We ran DFT (r2SCAN) on polar orthorhombic HfO$_2$ (space group Pca2_1) with compensating V_O on 3.12% of O sites and La on 12.5% of cation sites, the dopants filling adjacent cation planes normal to the b axis in turn (no applied stress or strain, modeled with a Hf$_{28}$La$_4$O$_{62}$ cell) and found that its direction-averaged clamped-strain static permittivity is 24.0, its ε$_{11}$^S (static, a = long axis) is 21.6, its b-axis static k value at fixed strain is 24.0 and its static k value along the polar c axis at fixed strain is 26.3.